transition-state theory on ωB97M-V//r2SCAN+rVV10 gives the reaction O-H* + Si2Cl6 → O-Si(SiCl3)Cl2* + HCl at a full inhibitor layer of (dimethylamino)trimethylsilane (bound by SiMe3(NMe2) + H* → SiC3H9* + C2H7N; 0.7 per nm²) on SiOCH, modeled as methylated amorphous SiO₂ with 2.8 Si-CH₃ and 1.4 OH per nm² (cell footprint 1.45 nm², gas pressure set to 10 Pa) (remark: not checked against measurements; one patch of a glass that a learned potential made; the slab may have a lower form; with estimated vibrations) a log10 of the net rate per site in s⁻¹, ignoring competing reactions (250 °C) of -9.8, a log10 of the net rate per site in s⁻¹, ignoring competing reactions (400 °C) of -7.9 and a log10 of the net rate per site in s⁻¹, ignoring competing reactions (550 °C) of -6.7.